Simulation summary

When Cr₄MnCoSe₈ (F4̄3m, cubic) is calculated with mBEEF (remark: not the ground state), the largest on-site spin moment is 4.370 μ_B.
When Fr2MoOI5 (I4mm) is calculated with r²SCAN (remark: not the ground state), the calculated energy band gap is 1.0 eV.
We ran GGA-PBEsol on TaNb2V2N5 (P3m1) and found that its minimum optical phonon frequency ω_min at the Γ point (imaginary modes negative) is 107.5 cm⁻¹.
We ran r²SCAN on KLiCdTe2 (P3m1) and found that its crystal density is 4.274 g/cm3, its average nearest-neighbor distance ⟨d_NN⟩ is 2.954 Å, its lattice parameter along the a axis is 4.694 Å, its cell length c is 8.420 Å and its avg. NN distance at the Te site (4 neighbors) is 2.879 Å.
When ZrPt₂S₄Te₂ (P3m1, trigonal) is calculated with HSE (remark: doubtful: it includes the strain energy of another functional's geometry), the enthalpy of formation is -0.7 eV atom⁻¹.
When AlRh₂Ta (P4/mmm, tetragonal) is calculated with GGA-PBEsol, the density of states within about 0.4 eV of the Fermi energy is 0.507 states/eV per atom.
When Ta2Mo (C2/m) is calculated with TASK, the density of states within about 0.2 eV of the Fermi energy is 0.882 states/eV per atom and the average band velocity magnitude at E_F is 5.075 10⁵ m/s.
When Y₆C₂NO₃ (C2/m, monoclinic) is calculated with r²SCAN-L, the density of states within about 0.4 eV of the Fermi energy is 0.141 states/eV per atom.